DFT results

* H-covered Si(001)-2×1, reaction SiH4(g) + H* → SiH3* + H2(g) (exchange with a surface group; the two bonds swap partners) at a surface Ge atom next to Si, 2.36 nm² cell: transition-state theory on ωB97M-V//r²SCAN+rVV10 (remark: not checked against measurements) log10 of the reaction rate per free site in s⁻¹ from the gas at 1 Torr and 400 °C -15.0, log10 of the reaction rate per free site in s⁻¹ from the gas at 1 Torr and 600 °C -10.7, log10 of the reaction rate per free site in s⁻¹ from the gas at 1 Torr and 800 °C -7.9, log10 of the reaction rate per free site in s⁻¹ from the gas at 1 Torr and 1000 °C -6.0, log10 of the rate constant in s⁻¹ from the adsorbed state at 400 °C -7.9
* gas-phase reaction AsH2(nPr) → AsH2 + nPr: r²SCAN-D4//PBE0-D3(BJ) bond dissociation enthalpy (BDE) at 298 K 233.8 kJ/mol
* clean Ru(0001) surface, reaction [C5H7N2]* + Ru(tmm)(CO)3 → [C5H7N2]Ru(tmm)(CO)2* + CO (Ru(tmm)(CO)3 = tricarbonyl(trimethylenemethane)ruthenium) at a full inhibitor layer of 1,3-dimethylimidazol-2-ylidene (bound by IMe → C5H7N2* + ½ H2; 3.8 per nm²), at a gas pressure of 10 Pa, in a 1.57 nm² simulation cell: transition-state theory on r²SCAN+rVV10 (remark: not checked against measurements; from a constrained structure, not a true saddle; the final products' energy is unknown; with estimated vibrations) log10 of net reaction events per site per second at 150 °C, disregarding competing reactions -48.9, log10 of net reaction events per site per second at 250 °C, disregarding competing reactions -39.8, log10 of net reaction events per site per second at 350 °C, disregarding competing reactions -33.6
* a-Ga2O3, Ga atom (bonded to 4 O at 1.82 to 1.88 Å) (the 3rd highest in coupling of 3 such), pristine, quenched model 4: LAK on r²SCAN geometries (remark: such values missed their lab check; a learned potential made the glass) gallium-71 quadrupolar coupling C_Q -14.9 MHz
* m-ZrO2, Si dopant on a Zr site adjacent to an O self-interstitial, -2 charge state, on the oxygen site with 3 zirconium neighbors between 2.05 and 2.16 Å: DFT-r2SCAN (remark: such values missed their lab check) O 1s XPS binding energy shift from the pristine host (initial-state approximation, one atom 0.5 Å away from the defect center) -0.63 eV, O 1s XPS binding energy shift from the pristine host (initial-state approximation, one atom 2.2 Å away from the defect center) 0.16 eV, O 1s XPS binding energy shift from the pristine host (initial-state approximation, one atom 2.3 Å away from the defect center) -0.26 eV, O 1s XPS binding energy shift from the pristine host (initial-state approximation, one atom 2.4 Å away from the defect center) -0.27 eV, O 1s XPS binding energy shift from the pristine host (initial-state approximation, one atom 2.5 Å away from the defect center) -0.97 eV, O 1s XPS binding energy shift from the pristine host (initial-state approximation, one atom 2.8 Å away from the defect center) -0.34 eV
* clean In2O3(111), bixbyite (D5_3) structure, reaction InCl3* + CH3CN(g) → InCl3(CH3CN)* at a top In atom (originally bonded to 5 O), surface area of 1.78 nm² per cell: ωB97M-V//r²SCAN+rVV10 (remark: not checked against measurements; a state may be metastable; the last uptake includes an O atom's return to its site) ligand uptake energy (negative = exothermic) -0.52 eV
* third intermediate in the aqueous cleavage of the Si-O bond of Si(OSiH3)2(NH2)-OSiH3 (a cluster model of silicon oxynitride) by HF, 3 further explicit waters, etchant at 1 mol/L, associative path; at this point: adduct: ωB97M-V/SMD//B3LYP-D4 Wiberg bond order between the central Si and the leaving O 0.59, intrinsic atomic orbital partial charge on the central silicon atom 1.84 e, IAO charge q(O) of the leaving atom -1.03 e, Wiberg bond index (WBI) for the new Si-F bond 0.51
* 4H-SiC, Ge dopant on a Si site, 2b site, CN = 4 (C), d_avg = 1.89 Å: DFT-HSE06 closest germanium–carbon distance, charge state 0 1.95 Å, Ge off-site displacement, q = 0 0.00 Å
* gaseous GeCl(OH)3, name: chlorotrihydroxygermane: ωB97M-V//ωB97X-D3(BJ) contribution of chlorine 3p atomic orbitals to the molecular orbital that loses an electron on vertical ionization 67 %, contribution of oxygen 2p atomic orbitals to the molecular orbital that loses an electron on vertical ionization 32 %, r.m.s. radius of the orbital that loses an electron on vertical ionisation 1.9 Å
* H dopant at the coincidence-site-lattice interface between Ru(0001) and two stacked graphene sheets, a single solute atom per 0.82 nm², 13:16 in-plane cell ratio, misoriented by 13.9°, graphene strained -1%/-1%: rev-vdW-DF2 (remark: the same calculation in r2SCAN missed its lab check; an idealized interface, with no sites tried inside the graphene) change in Griffith work of interfacial separation per solute atom (Rice-Wang, negative if embrittling), solute on the ruthenium fracture surface -0.43 eV
* amorphous SiO2 with 4.1 OH per nm², reaction [C11H19O2]* + Hf(NMe2)4 → NMe2* + [C11H19O2]Hf(NMe2)3* (Hf(NMe2)4 = tetrakis(dimethylamido)hafnium) at a full inhibitor layer of 2,2,6,6-tetramethyl-3,5-heptanedione (enol) (bound by Hthd + OH* → C11H19O2* + H2O; 1.4 per nm²), less one molecule per cell,, 1.45 nm² cell, gas at 10 Pa: transition-state theory on ωB97M-V//r²SCAN+rVV10 (remark: not checked against measurements; from a constrained structure, not a true saddle; one patch of a glass that a learned potential made; the slab has a lower form; with estimated vibrations) base-10 logarithm of the unimolecular rate constant from the adsorbed state in s⁻¹ at 250 °C -5.7
* Hf(NMe2)4 adsorbed on TiN(111), with a full layer of O in the places of the next N, coverage 0.68 per nm², intact: r²SCAN+rVV10 (remark: an idealized termination; a bond of the surface opens) net QTAIM charge of the adsorbate 0.30 e, ΔΦ_ads -2.18 eV